## gas-phase dissociation VCl3(NMe2)⁺ → VCl3 + NMe2⁺ (rearranged)
ωB97M-V//ωB97X-D3(BJ) results
remark: not checked against measurements; unsure, as CCSD(T) disagrees; the double hybrid and the other functionals disagree; the ion is at best metastable
dissociation energy at 0 K: -0.29 eV

## gas-phase dissociation La(NMe2)2(OH)⁺ → La(NMe2)2⁺ + OH
ωB97M-V//ωB97X-D3(BJ) results
remark: not checked against measurements
dissociation energy at 0 K: 3.26 eV

## NC₄H₈⁻ loss from BCl₂(NC₄H₈)⁻ to form BCl₂ in the gas phase, ligand: pyrrolidino
ωB97M-V//ωB97X-D3(BJ) results
remark: not checked against measurements; the ion is at best metastable; a dipole-bound anion wouldn't show in this basis
dissociation energy at 0 K: 4.25 eV

## gas-phase dissociation SiCl3(iPr-amd)⁺ → SiCl3⁺ + iPr-amd, iPr-amd: N,N'-diisopropylacetamidinato
ωB97M-V//ωB97X-D3(BJ) results
remark: not checked against measurements
dissociation energy at 0 K: 3.87 eV

## gas-phase dissociation Sn(Me-amd)2⁺ → Sn(Me-amd) + Me-amd⁺ (rearranged), Me-amd: N,N'-dimethylacetamidinato
ωB97M-V//ωB97X-D3(BJ) results
remark: not checked against measurements
dissociation energy at 0 K: 4.67 eV

## gas-phase dissociation Cu(nacnac)(CNMe)⁻ → Cu(CNMe)⁻ (as loosely held pieces) + nacnac, CNMe: methyl isocyanide, nacnac: N,N'-dimethyl-2,4-pentanediiminato
ωB97M-V//ωB97X-D3(BJ) results
remark: not checked against measurements; the ion is at best metastable; a dipole-bound anion wouldn't show in this basis
dissociation energy at 0 K: 3.16 eV

## gas-phase dissociation V(NtBu)F3⁻ → V(NtBu)F2 + F⁻
ωB97M-V//ωB97X-D3(BJ) results
remark: not checked against measurements; the double hybrid and the other functionals disagree
dissociation energy at 0 K: 3.77 eV

## gas-phase dissociation CoFCl(tmeda)⁺ → CoFCl⁺ + tmeda, tmeda: tetramethylethylenediamine
ωB97M-V//ωB97X-D3(BJ) results
remark: not checked against measurements
dissociation energy at 0 K: 5.52 eV

## gas-phase dissociation Hf(iPr)(NMe2)3⁻ → Hf(iPr)(NMe2)2⁻ + NMe2
ωB97M-V//ωB97X-D3(BJ) results
remark: not checked against measurements; the ion is at best metastable
dissociation energy at 0 K: 3.43 eV

## gas-phase dissociation MoO2Cl2(thf)⁺ (in loosely held pieces) → MoO2Cl(thf) + Cl⁺, thf: tetrahydrofuran
ωB97M-V//ωB97X-D3(BJ) results
remark: not checked against measurements
dissociation energy at 0 K: 6.87 eV

## the gas-phase dissociation Sn(hmds)(OH)⁻ → Sn(OH) + hmds⁻, hmds: bis(trimethylsilyl)amido
ωB97M-V//ωB97X-D3(BJ) results
remark: not checked against measurements
dissociation energy at 0 K: 1.80 eV

## the gas-phase dissociation WCl5(NHtBu)⁻ → WCl5⁻ + NHtBu
ωB97M-V//ωB97X-D3(BJ) results
remark: not checked against measurements; far from the other functionals
dissociation energy at 0 K: 2.40 eV

## gas-phase dissociation Ge(MeCp)2⁻ (rearranged) → Ge(MeCp)⁻ (rearranged) + MeCp
ωB97M-V//ωB97X-D3(BJ) results
remark: not checked against measurements
dissociation energy at 0 K: 2.34 eV

## gas-phase dissociation Co(CO)(NO)(py)⁻ → Co(CO)(py)⁻ + NO, py: pyridine
ωB97M-V//ωB97X-D3(BJ) results
remark: not checked against measurements; spin-contaminated; a ground state's spin is unsure
dissociation energy at 0 K: 1.80 eV

## gas-phase dissociation Ti(NMe2)3(O2CH)⁺ → Ti(NMe2)2(O2CH)⁺ + NMe2
ωB97M-V//ωB97X-D3(BJ) results
remark: not checked against measurements
dissociation energy at 0 K: 1.97 eV

## gas-phase dissociation CoCp(NMe3)⁺ → CoCp + NMe3⁺
ωB97M-V//ωB97X-D3(BJ) results
remark: not checked against measurements
dissociation energy at 0 K: 3.54 eV

## the gas-phase dissociation YH(OiPr)2⁻ → Y(OiPr)2 + H⁻
ωB97M-V//ωB97X-D3(BJ) results
remark: not checked against measurements
dissociation energy at 0 K: 2.72 eV

## the gas-phase dissociation Co(CO)(NO)(py)⁺ → Co(CO)(py)⁺ + NO, py: pyridine
ωB97M-V//ωB97X-D3(BJ) results
remark: not checked against measurements; the double hybrid and the other functionals disagree; spin-contaminated
dissociation energy at 0 K: 0.77 eV

## gas-phase dissociation Fe(C2Me2)(CO)4⁻ (in loosely held pieces) → Fe(C2Me2)(CO)3⁻ + CO, C2Me2: 2-butyne
ωB97M-V//ωB97X-D3(BJ) results
remark: not checked against measurements; the double hybrid and the other functionals disagree
dissociation energy at 0 K: 0.30 eV

## the gas-phase dissociation LaH(NEtMe)2⁻ → LaH(NEtMe) + NEtMe⁻
ωB97M-V//ωB97X-D3(BJ) results
remark: not checked against measurements
dissociation energy at 0 K: 3.35 eV

## gas-phase dissociation MgCp(OSiMe3)⁻ → Mg(OSiMe3)⁻ + Cp
ωB97M-V//ωB97X-D3(BJ) results
remark: not checked against measurements
dissociation energy at 0 K: 2.23 eV

## the gas-phase dissociation V(OH)(OEt)3⁺ → V(OH)(OEt)2⁺ + OEt
ωB97M-V//ωB97X-D3(BJ) results
remark: not checked against measurements; a structure keeps a stray imaginary mode
dissociation energy at 0 K: 3.15 eV

## gas-phase dissociation Ni(dmae)2⁻ → Ni(dmae)⁻ + dmae, dmae: 2-dimethylaminoethoxo
ωB97M-V//ωB97X-D3(BJ) results
remark: not checked against measurements; a ground state's spin is unsure
dissociation energy at 0 K: 4.32 eV

## gas-phase dissociation YCl2(OSiMe3)⁺ → YCl2⁺ + OSiMe3
ωB97M-V//ωB97X-D3(BJ) results
remark: not checked against measurements
dissociation energy at 0 K: 3.22 eV

## gas-phase dissociation MnCp(CO)2(PH3)⁺ → MnCp(CO)2⁺ + PH3
ωB97M-V//ωB97X-D3(BJ) results
remark: not checked against measurements; the double hybrid and the other functionals disagree; a ground state's spin is unsure
dissociation energy at 0 K: 1.27 eV

## gas-phase fragmentation reaction [Cr(C₆H₆)(CO)₂]⁺ → [C₆H₆]⁺ + Cr(CO)₂
ωB97M-V//ωB97X-D3(BJ) results
remark: not checked against measurements; spin-contaminated
dissociation energy at 0 K: 5.24 eV

## gas-phase dissociation TeCl(OSiMe3)⁺ → TeCl + OSiMe3⁺ (rearranged)
ωB97M-V//ωB97X-D3(BJ) results
remark: not checked against measurements
dissociation energy at 0 K: 0.78 eV

## the gas-phase dissociation InH3(AsH3)⁻ (rearranged) → InH2(AsH3)⁻ + H
ωB97M-V//ωB97X-D3(BJ) results
remark: not checked against measurements
dissociation energy at 0 K: 2.36 eV

## gas-phase dissociation Zr(NMe2)2⁺ → Zr(NMe2) + NMe2⁺ (rearranged)
ωB97M-V//ωB97X-D3(BJ) results
remark: not checked against measurements; a ground state's spin is unsure
dissociation energy at 0 K: 4.02 eV

## gas-phase dissociation P(OH)(OiPr)2⁻ (in loosely held pieces) → P(OiPr)2⁻ + OH
ωB97M-V//ωB97X-D3(BJ) results
remark: not checked against measurements
dissociation energy at 0 K: 3.90 eV

## the gas-phase dissociation MgCp(NEt2)⁻ → MgCp + NEt2⁻
ωB97M-V//ωB97X-D3(BJ) results
remark: not checked against measurements; the ion is at best metastable
dissociation energy at 0 K: 2.21 eV

## gas-phase dissociation W(C2Me2)(CO)5⁻ (in loosely held pieces) → W(CO)5⁻ + MeC≡CMe, C2Me2: 2-butyne
ωB97M-V//ωB97X-D3(BJ) results
remark: not checked against measurements
dissociation energy at 0 K: 0.09 eV